Compound & System & Method & Remark & Result \\
\hline
H$_3$PO$_4$-promoted Si–N bond cleavage by H2O in aqueous solution at a SiF-NH corner of the silicon nitride model cage Si$_4$(NH)$_6$ (H on the other corners) & with 3 extra explicit water molecules and 1 M etchant, via an associative route & ωB97M-V/SMD//B3LYP-D4 & this method missed its lab check; the change with temperature is unreliable; ωB97M-V's Si-N barriers are far below those from measured etch rates & overall free-energy barrier ΔG‡ (80 °C, largest climb from the reactants or any earlier minimum) 32.9 kJ mol⁻¹; log10 of the pseudo-first-order Eyring rate constant per bond in s⁻¹ at 80 °C and 1 mol/L etchant 8.0; overall free-energy barrier ΔG‡ (160 °C, largest climb from the reactants or any earlier minimum) 47.3 kJ mol⁻¹; log10 of the pseudo-first-order Eyring rate constant per bond in s⁻¹ at 160 °C and 1 mol/L etchant 7.2 \\
aqueous cleavage of the Si-H bond of Si(OSiH3)(SiH3)(OH)-H (a cluster model of silicon with oxygen) by F⁻ & with 3 extra explicit water molecules and 1 M etchant, via an associative route & ωB97M-V/SMD//B3LYP-D4 & this method missed its lab check; the change with temperature is unreliable & overall free-energy barrier ΔG‡ (80 °C, largest climb from the reactants or any earlier minimum) 78.5 kJ mol⁻¹; log10 of the pseudo-first-order Eyring rate constant per bond in s⁻¹ at 80 °C and 1 mol/L etchant 1.3 \\
aqueous cleavage of the Zn-O bond of Zn(OH)(H2O)2-OZn(OH)(H2O)2 (a cluster model of an oxide of In, Ga, Zn or Sn, such as IGZO or ITO) by oxalic acid & extra explicit waters: 3, etchant: 1 M, path: new group binds to the metal first & ωB97M-V/SMD//B3LYP-D4 & this method missed its lab check; the change with temperature is unreliable; the metal has fewer neighbors than in many solids, so may react far more easily than its film; the metal may hold too few waters; ωB97M-V's barriers on metals are below measured ones; forms with a further bridge, which can be much lower, were left out & overall free-energy barrier ΔG‡ (80 °C, largest climb from the reactants or any earlier minimum) 29.4 kJ mol⁻¹; log10 of the pseudo-first-order Eyring rate constant per bond in s⁻¹ at 80 °C and 1 mol/L etchant 8.5 \\
Si-H bond cleavage in SiH$_2$(GeH$_3$)-H (SiGe cluster model) by aqueous HF & with 3 extra explicit water molecules and 1 M etchant, via an associative route & ωB97M-V/SMD//B3LYP-D4 & this method missed its lab check; the change with temperature is unreliable & overall free-energy barrier ΔG‡ (80 °C, largest climb from the reactants or any earlier minimum) 91.6 kJ mol⁻¹; log10 of the pseudo-first-order Eyring rate constant per bond in s⁻¹ at 80 °C and 1 mol/L etchant -0.7 \\